Calculated properties

crystal  case  theory  remark  stretched Mo-O bond length in the TS geometry (bond breaking) [Å]  net Bader charge on the adsorbate in the activated complex [e]  ZPE(TS) − ZPE(reactant state) [eV]
surface reaction MoOCl3_ads → MoCl3_ads + O_ads on Mo(110) with 10.7 × 10¹⁴ cm⁻² of preadsorbed CO  1.12 nm² of surface per periodic cell  rev-vdW-DF2  the saddle has no imaginary mode on a rigid slab; an earlier saddle may be higher  3.02  -1.07  0.00